## orthorhombic YNiGe2 (Amm2)
HSE06 results
formation energy: -0.44 eV per atom

## InAl3As4 (P-43m), +0.8% uniaxial strain along [001]
PET-MAD-S 1.6 (machine-learned potential) results
energy relative to the unstrained cell: 0.377 meV/atom
uniaxial stress, positive in tension: 0.570 GPa